[PBEsol on r²SCAN geometries] interstitial Rh atom in Si-rich hydrogenated amorphous silicon nitride (a-SiN:H) containing 13 at.% H, EF at midgap (remark: not checked against measurements; the glass is a bond-switching model; no lower charge was tried): most stable charge state = -1 e